Calculated properties

We ran r²SCAN on Sc₃TiCu₄ [P4/mmm] and found that its volume is 16.3 Å³/atom.

When CdSbCl [P2₁/m] is calculated with PET-OMAD-S+D3(BJ) (machine-learned potential) (remark: doubtful: this method may have relaxed the cell to another structure than the given one), the bulk modulus is 34 GPa.

When Sc₂S₂Te [Immm] ((100) plane strained biaxially by +3%) is calculated with GGA-PBEsol (remark: doubtful), the mean electronic relative permittivity is 10.68 and the long-wavelength refractive index (mean over directions) is 3.268.

We ran GGA-PBEsol on VRu₅ [Cmmm] and found that its volume is 13.3 Å³/atom.

When Cs₃TaS₂Se₂ [Fmm2] ((001) plane strained biaxially by +1%) is calculated with HSE (remark: without LO-TO splitting), the highest zone-center phonon frequency is 436 cm-1.

We ran r²SCAN on La₂CaAl [P4/mmm] and found that its formation energy is -0.15 eV/atom.

When Cd₃FeCu₂O₆ [C2/m] is calculated with HSE (remark: doubtful), the volume is 11.8 Å³/atom.

When Ta₂NbMo₃ [R3̄m] is calculated with LAK, the formation energy is 0.00 eV/atom.

We ran r²SCAN+SOC on B₅N₂PAs₂ [Cm] and found that its mean electron effective mass is 0.47 m_e.

When ScIn₃AlN₅ [R3m] ([11̄00] axis strained uniaxially by +2%) is calculated with DD-RSH-CAM, the calculated smallest direct gap is 1.571 eV.

When IrNiCuAl [F-43m] is calculated with r²SCAN, the density of states within about 0.2 eV of the Fermi level is 0.432 states/eV per atom, the mean Fermi velocity is 4.718 10⁵ m/s, the Drude plasma energy (mean over directions) is 5.202 eV and the resistivity times mean free path, ρλ (mean over directions) is 11.33 10⁻¹⁶ Ω m².

We ran HSE06+D3 on CuAu-ordered CuAlSe2 [P-4m2] and found that its calculated band gap is 2.14 eV. In the lab, CuAlSe2 (chalcopyrite, I-42d) shows a band gap of 2.67 eV (298 K).